AlNi6La2 [P-3m1] by r²SCAN -> spectral extent of optical hyperbolicity 0.00 eV, absorptive part ε_2 of the interband dielectric function averaged from 800 to 2500 nm 40